compound; space group; system; method; atomic volume [A^3/atom]
L10 PdAu; -; -; GGA-PBE; 16.5
InGa2N3; P3m1; +3% equibiaxial strain in (0001); GGA-PBEsol; 13.2
ScInGa2O6; R3; +0.8% equibiaxial strain in (0001); GGA-PBEsol; 10.9
Pb2BiTaO6; Pmm2; -; r²SCAN+rVV10; 16.5